Calculated properties

Task: estimate the GGA-PBEsol result for a 2D sheet of WNbS2Te2 (strained -1% along both in-plane axes) (remark: doubtful).
Answer: work function Φ 4.82 eV

Task: estimate the PET-OMat-S (machine-learned potential) result for Li2VS2 (lithium vanadium sulfide) (space group P-4m2, No. 115).
Answer: V/N 18.4 A^3/atom

Q: What does GGA-PBEsol give for Au2AsPO8 (space group C2, No. 5) ((001) in-plane biaxial strain of +1.5%, no out-of-plane cell relaxation)?
A: The computed bandgap energy is 1.62 eV.

Task: estimate the r²SCAN result for Fe5ZnO8 (space group Cm).
Answer: magnetic moment per atom 1.00 μB/atom
Experiment gives Zn0.5Fe2.5O4 (alloy, spinel, Fd-3m) a saturation moment per atom of 0.829 μB.

Task: estimate the GGA-PBE result for ordered In0.5Al0.5P0.5Sb0.5 (space group R3m, No. 160).
Answer: density of states within about 0.2 eV of the Fermi energy 0.084 states/eV per atom

Task: estimate the HSE06@PBE result for ordered LiTa0.5Nb0.5O3 (space group R-3, No. 148).
Answer: computed smallest direct gap 5.006 eV

Q: What does GGA-PBE give for Y2Ge2O5 (space group P-3m1, No. 164)?
A: The hole conductivity effective mass (directional harmonic mean) is 1.542 m_e.

Q: What does GGA-PBE give for Si4Ge3C (space group P-43m) (-0.5% uniaxial strain along [111])?
A: The a is 5.293 Å, the ρ_calc is 3.832 g/cc, the average nearest-neighbor distance ⟨d_NN⟩ is 2.164 Å, the shortest C nearest-neighbour distance is 2.027 Å, the largest C–ligand distance in the first coordination shell is 2.033 Å and the average transverse strain is 0.089 %.

Q: What does optB88-vdW give for Cd5PbS3Se3 (space group Cm, No. 8) (shear strain of +0.75% between the [100] and [010] directions)?
A: The computed bandgap energy is 0.77 eV.

Q: What does GGA-PBE give for beta-Sn3N4 (uniaxial [0001] strain of +3%, laterally clamped)?
A: The strain energy per atom is 10.67 meV/atom and the uniaxial stress (tension positive) is 6.634 GPa.

Q: What does r²SCAN give for 4H-ZnS (space group P63mc) (started as P63mc (form 2))?
A: The total energy with respect to the P63mc structure (form 1) is 0.66 meV/atom.

Q: What does SevenNet-l3i5 (machine-learned potential) give for PbSi11 (lead silicide) (space group P3m1, No. 156) (remark: without LO-TO splitting)?
A: The ω_max(Γ) is 461 cm⁻¹.

Task: estimate the rigid-ion Morse (force field) result for ordered Ge0.5Si0.5O2 (space group P21/c, No. 14) (-1% [100] uniaxial strain).
Answer: V/N 8.8 A^3/atom

Q: What does GGA-PBEsol give for PtNiGe2 (space group Pmc21) (-2% uniaxial strain along [001])?
A: The largest Ge–ligand distance in the first coordination shell is 2.900 Å and the average transverse strain is 0.805 %.

Q: What does PET-OMat-S (machine-learned potential) give for Na3P (sodium phosphide) (space group Fm-3m, No. 225)?
A: The lowest optical phonon frequency at Γ (imaginary shown as negative) is 98.07 cm⁻¹.

Task: estimate the GGA-PBE result for elpasolite InKCs2F6 (space group Fm-3m, No. 225).
Answer: a 9.441 Å, ρ_calc 4.213 g/cc, average nearest-neighbor distance ⟨d_NN⟩ 2.411 Å, shortest Cs nearest-neighbour distance 3.347 Å and largest Cs–ligand distance in the first coordination shell 3.347 Å

Q: What does GGA-PBEsol give for ordered RbIn0.5Ga0.5Se2 (space group I-42m, No. 121)?
A: The ρ_calc is 4.877 g/cc, the average nearest-neighbor distance ⟨d_NN⟩ is 2.711 Å, the a is 8.213 Å, the unit-cell edge length c is 6.777 Å and the avg. NN distance at the Rb site (10 neighbors) is 3.489 Å.

Q: What does LDA give for the Fe-Co-Ni compound Fe2Co3Ni3 (space group P4mm, No. 99)?
A: The density of states within about 0.2 eV of the Fermi energy is 0.867 states/eV per atom, the near-E_F spin polarization is -46.60 % and the largest on-site spin moment is 2.611 Bohr magnetons.

Q: What does PET-OMAD-S (machine-learned potential) give for InAlGaB5N8 (space group Pm, No. 6) (-0.75% (001) biaxial strain)?
A: The strain energy per atom is 1.018 meV/atom and the average of the two in-plane principal stresses (tension taken as positive) is -2.604 GPa.

Q: What does GGA-PBE give for Li2Zn2GaSb (lithium zinc gallium antimonide) (space group Pm, No. 6) (-2.4% (001) biaxial strain)?
A: The V/N is 17.9 A^3/atom.

Task: estimate the GGA-PBE result for FeZn3C4 (iron zinc carbide) (space group Immm, No. 71) (at p = 12 GPa).
Answer: density of states within about 0.2 eV of the Fermi energy 0.287 states/eV per atom

Task: estimate the PET-OMat-S (machine-learned potential) result for the Mo-Ru compound Mo3Ru5 (space group Pmm2, No. 25) (+1.5% (001) biaxial strain).
Answer: V/N 14.8 A^3/atom

Q: What does PET-OMat-S (machine-learned potential) give for W3MoO12 (space group I4mm) (+1.5% biaxial strain in the (100) plane)?
A: The strain energy per atom is 8.666 meV/atom and the average of the two in-plane principal stresses (tension taken as positive) is 6.147 GPa.

Task: estimate the GGA-PBE result for HfMoSi (hafnium molybdenum silicide) (space group Pnma, No. 62) (shear strain of +2.25% between the [100] and [010] directions).
Answer: density of states within about 0.4 eV of the Fermi energy 0.432 states/eV per atom